{"formula": "SrZn2AlGe", "sg": "I4mm", "xc": "r2SCAN", "wavelength at the reflectance minimum [nm]": 610, "reflectance at the dip minimum [%]": 46}
{"formula": "C2H9FeNO7P2", "sg": "No. 2", "xc": "r2SCAN+U+rVV10", "∂Eg/∂p [meV/GPa]": -29.8, "calculated band-gap deformation potential dE_g/d ln V [eV]": 1.02, "calculated derivative of the smallest direct gap with respect to ln V [eV]": 0.99, "logarithmic volume derivative of the magnetic moment": 0.00, "bulk modulus [GPa]": 34.1}
{"formula": "sodium mercury palladium fluoride (Na2HgPdF8)", "sg": "No. 10", "xc": "r2SCAN", "number of electrons in occupied 5d states per Hg atom": 9.8, "occupied Hg 5d band centre relative to the VBM [eV]": -4.23, "number of electrons in occupied 4d states per Pd atom": 7.5, "occupied Pd 4d band centre relative to the VBM [eV]": -3.67, "number of electrons in occupied 2p states per F atom": 5.6, "occupied F 2p band centre relative to the VBM [eV]": -2.79}
{"formula": "CaAgIn3 intermetallic", "sg": "No. 107", "xc": "r2SCAN", "ωp [eV]": 5.41, "root-mean-square Fermi velocity [×10⁵ m/s]": 9.87, "ρλ [×10⁻¹⁶ Ω m²]": 17.5, "ħω_p,min [eV]": 3.18, "largest principal plasma frequency [eV]": 6.23, "best-axis ρλ [×10⁻¹⁶ Ω m²]": 13.7}
{"formula": "cesium lead chloride (Cs4Pb3Cl10)", "sg": "No. 139", "xc": "r2SCAN+rVV10", "average volume per atom [Å³ per atom]": 36.6}
{"formula": "strontium actinium neptunium nitride (SrAcNpN4)", "sg": "No. 107", "xc": "HSE06", "calculated smallest direct band-gap energy Eg,dir [eV]": 1.59, "calculated band-gap energy (incl. SOC) [eV]": 0.80, "calculated smallest same-k valence-to-conduction gap with SOC [eV]": 1.09}
{"formula": "C12H32Se2Si4", "sg": "P-1", "xc": "r2SCAN+rVV10", "calculated Eg [eV]": 3.71}
{"formula": "Fe5Co3 intermetallic", "sg": "No. 166", "xc": "r2SCAN", "compression modulus [GPa]": 206}
{"formula": "LiAsSe2", "sg": "No. 9", "xc": "r2SCAN", "magnitude of the As quadrupole coupling constant [MHz]": 127, "highest zero-field quadrupole resonance frequency of the As nuclei [MHz]": 65.0}
{"formula": "ytterbium cobalt osmium oxide (Yb2CoOsO6)", "sg": "No. 2", "xc": "r2SCAN+U", "calculated band-gap energy (incl. SOC) [eV]": 0.00}
{"formula": "Sc2IrPtIn4 intermetallic", "sg": "No. 38", "xc": "r2SCAN", "bare Drude plasma energy [eV]": 3.81, "minimum Drude plasma frequency over polarization directions [eV]": 3.43, "ħω of the lowest plasmon [eV]": 13.23, "solar absorptance at zero transmittance [%]": 44, "luminous transmittance T_lum for a 10 nm thin film [%]": 20, "bandwidth of hyperbolic dispersion [eV]": 0.00}
{"formula": "lanthanum copper cobalt oxide (La3CuCo2O9)", "sg": "No. 165", "xc": "r2SCAN+U", "spacing between the uppermost valence band and the next one of like spin [eV]": 0.01}